Crystal  Symmetry  System  Method  Result
BeMg3Te4  No. 115  -  r2SCAN meta-GGA  electron band mass 0.45 m₀
LaZrAgN  No. 63  +2% biaxial strain in the (100) plane  DFT (PBEsol)  average volume per atom 19 A^3/atom
AuAlS2  No. 84  -  r2SCAN meta-GGA  bulk modulus B 12 GPa
SnSiSe  P4/nmm  -  DFT (PBEsol)  wavenumber of the lowest-lying optical phonon at the Brillouin zone centre (negative if imaginary) 27.40 cm^-1